DFT results

compound & case & theory & WF [eV] \\
\hline
Pb & (0001) thin film, around 15 Å in thickness & DFT-PBEsol & 3.88 \\